First-principles data

low-density amorphous InGaZnO₄ (5.24 g/cm³), O atom (neighbours Zn at 1.89 Å (which has 3 O), In at 2.11 Å (5 O), In at 2.17 Å (5 O); 2.7 Å from the defect) at an O vacancy (charge 0; the missing O was bonded to 2 Ga and 1 Zn; nearest metals Ga at 1.4 Å, Ga at 1.6 Å, Zn at 2.2 Å, Ga at 3.3 Å and In at 3.3 Å) by LAK on r2SCAN geometries (remark: such values missed their lab check; a learned potential made the glass) -> C_Q (e²qQ/h) of ¹⁷O 4.82 MHz, electric-field-gradient (EFG) asymmetry η 0.22
gaseous RuF5⁺, cation of: ruthenium pentafluoride by ωB97M-V//ωB97X-D3(BJ) -> multiplicity of the most stable spin state 3
unimolecular decomposition RuCl₂Br₂⁻ → Cl + RuClBr₂⁻ in vacuum by ωB97M-V//ωB97X-D3(BJ) (remark: not checked against measurements) -> energy change on dissociation at 0 K 2.66 eV
helium–gallium neutral-atom pair in isolation, lowest electronic state found, classical scattering by the repulsive part of the potential, by centre-of-mass energy by scalar-relativistic LDA (remark: not checked against measurements) -> σMT(E = 100 eV) 1.29 Å², σMT(E = 300 eV) 0.608 Å², σMT(E = 1000 eV) 0.234 Å², σMT(E = 3000 eV) 0.0851 Å²
single Ir atom on free-standing monolayer 1H-MoSe₂ with a V_MoSe3 vacancy complex (one Mo and three neighbouring Se, cut from the upper face), where it lands from below by r2SCAN+rVV10 -> net Bader charge of Ir -0.33 e, m_Hirshfeld(Ir) 0.34 μB, N↑ − N↓ 3 μB, shortest Ir–Se interatomic distance 2.40 Å, shortest Ir–Mo interatomic distance 2.88 Å
clean MgO(100) surface, reaction Mg(CH3COO)2* + 2 H* (on O) → Mg vacancy holding 2 H + Mg(CH3COO)2(g) at a top Mg atom (originally bonded to 5 O), 1.41 nm² cell by rev-vdW-DF2//r2SCAN+rVV10 (remark: not checked against measurements; a state may be metastable) -> E_des of the etch product 2.66 eV
gas-phase dissociative electron attachment e⁻ + Mo(NtBu)(OH)2 → Mo(NtBu)(OH)⁻ + OH by ωB97M-V//ωB97X-D3(BJ) (remark: not checked against measurements; a ground state's spin is unsure) -> thermochemical threshold at 0 K 3.30 eV
In-Ga-Zn oxide (amorphous, 1:2:1 metal atomic ratio), O atom (neighbours Ga at 1.85 Å (which has 4 O), Ga at 1.87 Å (4 O), Zn at 1.99 Å (3 O); 2.55 Å from the defect) at an O vacancy (charge 0; the missing O was bonded to 1 In, 2 Ga and 1 Zn; nearest metals In at 1.4 Å, Ga at 1.8 Å, Zn at 2.5 Å, Ga at 2.5 Å and Ga at 3.5 Å), 1 eV broadening, energy scale calibrated to ZnO's measured peak by LAK with a full core hole on r2SCAN geometries (remark: such values missed their lab check; a learned potential made the glass) -> rising-edge energy at 0.25 Mb in the O K-edge absorption spectrum 532.62 eV, E_centroid (O K-edge XAS, 528–548 eV) 538.50 eV, photon energy of the 1st of 2 absorption maxima at the oxygen K edge 535.7 eV, O K-edge absorption peak energy (2nd of 2 peaks) 542.6 eV
an O vacancy near the interface of SiO2 on 4H-SiC(11-20), 0.0 Å into the amorphous SiO2 from interface 1, total charge 0, reaction: Si-Si + H2 → Si-H + H-Si by r2SCAN+rVV10 (remark: one path at one site in one model; may include a change elsewhere in the stack; not checked against measurements) -> transition-state energy, ETS, with the bare neutral site and H₂ in the gas phase as the energy zero 2.09 eV, final-state energy relative to the isolated neutral site and gas-phase H₂ 0.31 eV
a-SiOC with 9% C and no H, with a single Al interstitial, charge 0, mean over cells by HSE06 on r2SCAN geometries (remark: not checked against measurements; the glass is a bond-switching model; charge or spin leaves the guest in some cells) -> effective migration barrier over 10 Å, measured from the lowest site 3.15 eV
wurtzite-structure Ga₀.₇₅Sc₀.₂₅N with 12.5% of its cation sites occupied by Y, stress-free, one quasi-random Ga30Sc12Y6N48 cell by HSE06 (remark: the same calculation in r2SCAN+rVV10 missed its lab check) -> electronic dielectric constant in the basal plane 5.46, electronic dielectric constant along [0001] 5.62
a (110) superlattice of perovskite SrTiO3 and CaHfO3, 1 and 1 cation planes in turn, stress-free, space group Ccc2, pseudocubic axes a ≤ b by LDA (remark: not checked against measurements; the cell is polar, so this may be a frozen ferroelectric's response; omits the quantum motion that keeps real SrTiO3 non-polar) -> polarization P from ionic displacements and formal charges 25.9 μC/cm2